Simulation summary

Crystal	Symmetry	Case	Functional	Remark	a_iso for calcium-43 [MHz]	Anisotropic ⁴³Ca hyperfine constant b (A∥ = a + 2b) [MHz]
alpha-Al2O3	R-3c	Ca on Al's site next to Hf on Al's site, charge -1, spin 1/2, about C3 symmetry, nucleus: Ca with 6 O at 2.09 to 2.29 Å, part of the defect, 2.83 Å from the atom with the most spin	DD-PBE0 on HSE06 geometries	the isotropic part lacks core polarization	-3.53	-0.71
monoclinic HfO₂	No. 14	nearest-neighbor Ca_Hf–Si_Hf pair, charge -1, spin 1/2, about C1 symmetry, nucleus: Ca with 7 O at 2.19 to 2.78 Å, part of the defect, 2.78 Å from the atom with the most spin	DD-PBE0 on HSE06 geometries	this charge is never the stable one; the isotropic part lacks core polarization	-1.49	-0.44